[PET-OMat-S (machine-learned potential)] Li2Ta2SeS3 (P3m1): wavenumber of the lowest-lying optical phonon at the Brillouin zone centre (negative if imaginary) = 43.09 cm-1
[DFT-HSE06] Mg₂Cd₂BeSe₅ (Imm2, No. 44): wavenumber of the lowest-lying optical phonon at the Brillouin zone centre (negative if imaginary) = 41.22 cm-1
[DFT-PBEsol] C15 NbCo₂ (Fd3̄m, No. 227): wavenumber of the lowest-lying optical phonon at the Brillouin zone centre (negative if imaginary) = -79.39 cm-1
[DFT-PBEsol] Co₂Ga₂Ge (P3̄m1, No. 164): wavenumber of the lowest-lying optical phonon at the Brillouin zone centre (negative if imaginary) = 143.4 cm-1
[rVV10] Sn₃S₂Se₄ (P3m1, No. 156), uniaxial [0001] strain of -0.5%: wavenumber of the lowest-lying optical phonon at the Brillouin zone centre (negative if imaginary) = 21.89 cm-1
[HSE06+D3(BJ)] Nb₂Se (P4/nmm, No. 129): wavenumber of the lowest-lying optical phonon at the Brillouin zone centre (negative if imaginary) = 65.13 cm-1
[DFT-HSE06] Sr₄AsP₁₁ (P1, No. 1), in the unit cell of Ba₄AsP₁₁: wavenumber of the lowest-lying optical phonon at the Brillouin zone centre (negative if imaginary) = 44.60 cm-1
[DFT-PBEsol] Cd₅Se₃Te₂ (R3m, No. 160), uniaxial [0001] strain of +1.5%: wavenumber of the lowest-lying optical phonon at the Brillouin zone centre (negative if imaginary) = 21.19 cm-1
[DFT-PBEsol] Ca₂PF (Pmmn, No. 59), ε_biax = +3% in the (001) plane: wavenumber of the lowest-lying optical phonon at the Brillouin zone centre (negative if imaginary) = 86.59 cm-1
[HSEsol] YZrSnC (P3̄m1, No. 164): wavenumber of the lowest-lying optical phonon at the Brillouin zone centre (negative if imaginary) = 59.98 cm-1
[DFT (LDA)] Al₂PbBr₆ (R3, No. 146), in the unit cell of Ga₂PbBr₆: wavenumber of the lowest-lying optical phonon at the Brillouin zone centre (negative if imaginary) = 32.20 cm-1
[PET-OMAD-S (machine-learned potential)] Cd5SSeTe3 (R3m), -0.8% uniaxial strain along [0001]: wavenumber of the lowest-lying optical phonon at the Brillouin zone centre (negative if imaginary) = 19.97 cm-1
[DFT-HSE06] VPd₃Se₄ (P4̄3m, No. 215), in the unit cell of VNi₃Se₄: wavenumber of the lowest-lying optical phonon at the Brillouin zone centre (negative if imaginary) = -55.03 cm-1
[SevenNet-0 (machine-learned potential)] Al₅P₃AsSb (R3m, No. 160): wavenumber of the lowest-lying optical phonon at the Brillouin zone centre (negative if imaginary) = 39.39 cm-1
[DFT-PBEsol] Rb₃AsSe₄ (I4̄3m, No. 217): wavenumber of the lowest-lying optical phonon at the Brillouin zone centre (negative if imaginary) = 42.67 cm-1, linear birefringence (e-ray index minus o-ray index) = 0.000
[DFT-r2SCAN] NaLa₂RuO₆ (C2/m, No. 12) (remark: not the ground state): wavenumber of the lowest-lying optical phonon at the Brillouin zone centre (negative if imaginary) = 87.66 cm-1
[DFT-r2SCAN] MgZrIrIn (F4̄3m, No. 216), uniaxial [110] strain of +3%: wavenumber of the lowest-lying optical phonon at the Brillouin zone centre (negative if imaginary) = 116.4 cm-1, ⟨ε∞⟩ = 19.00, long-wavelength index of refraction (isotropic average) = 4.359
[PET-OMAD-S (machine-learned potential)] Zn2Hg2SSeTe2 (Cmm2): wavenumber of the lowest-lying optical phonon at the Brillouin zone centre (negative if imaginary) = 10.23 cm-1
[DFT-PBEsol] MoPdNi₂Ge₂ (P4mm, No. 99), uniaxial [001] strain of -1.5%: wavenumber of the lowest-lying optical phonon at the Brillouin zone centre (negative if imaginary) = 100.3 cm-1
[DFT-PBEsol] TiNbIn2 (P4/mmm): wavenumber of the lowest-lying optical phonon at the Brillouin zone centre (negative if imaginary) = 134.2 cm-1, phonon contribution to the basal-plane electrical resistivity at 300 K = 17.36 μΩ-cm, e-ph resistivity at 300 K (I ∥ c) = 18.23 μΩ-cm, total EPC strength λ = 0.287, electronic MFP λe (T = 300 K) = 8.913 nm
[DFT (LDA)] NiAs-type titanium monoselenide (P6₃/mmc, No. 194): wavenumber of the lowest-lying optical phonon at the Brillouin zone centre (negative if imaginary) = 179.3 cm-1
[BEEF-vdW] Ba₃InO (Pm3̄m, No. 221): wavenumber of the lowest-lying optical phonon at the Brillouin zone centre (negative if imaginary) = 45.23 cm-1
[DFT-PBEsol] ScAsTe (P4/nmm, No. 129): wavenumber of the lowest-lying optical phonon at the Brillouin zone centre (negative if imaginary) = 71.99 cm-1
[Stillinger-Weber (force field)] Zn₃CdSSeTe₂ (Cm, No. 8): wavenumber of the lowest-lying optical phonon at the Brillouin zone centre (negative if imaginary) = 98.62 cm-1